At the transition-state theory on rev-vdW-DF2//r²SCAN+rVV10 (no better than guessing on published processes) level, the initial uptake of tricarbonyl(trimethylenemethane)ruthenium after the inhibitor (dimethylamino)trimethylsilane (100 Pa; a layer with a one-molecule gap in each cell wherever it stays) on bare Ru(0001) versus α-cristobalite SiO2(101) with 4.9 Cl per nm² (10 Pa precursor partial pressure) (remark: this method missed its lab check on sticking probabilities; first steps on ideal surfaces, not a film's selectivity; this approach missed its lab check on selectivity; uptake on Ru(0001) may be too high) shows a log10 of the uptake rate on Ru(0001) over that on chlorinated cristobalite (150 °C) of 21.4, a log10 of the uptake rate on Ru(0001) over that on chlorinated cristobalite (250 °C) of 17.9 and a log10 of the uptake rate on Ru(0001) over that on chlorinated cristobalite (350 °C) of 15.5.